Simulation summary

pristine NiAl (110) facet, surface Ni atom (bonded to 6 Al and 4 Ni, and to S of the adsorbate; 0.1 Å above the adsorbate-free surface's top heavy atom) beside intact adsorbed BuSH, areal coverage of 1.08 per square nanometer by r2SCAN on r2SCAN+rVV10 geometries => initial-state Bader charge of Ni (no core hole) -1.20 e, q_Bader(Ni) with the core hole (hole charge included) -0.46 e
bare NiSi(010), in the setting Pnma, whose b is the shortest axis, surface Ni atom (bonded to 4 Si, and to Cl of the adsorbate; 0.1 Å above the adsorbate-free surface's top heavy atom; one of 2 alike) beside intact adsorbed SiHCl3, coverage 0.89 per nm² by r2SCAN on r2SCAN+rVV10 geometries (remark: the thin slab distorts; the surface is metastable, as it has a lower form; at best metastable, as a reacted form is lower) => initial-state Bader charge of Ni (no core hole) -0.31 e, q_Bader(Ni) with the core hole (hole charge included) 0.05 e, max–min spread in initial-state Ni 2p3/2 chemical shifts among like atoms 0.09 eV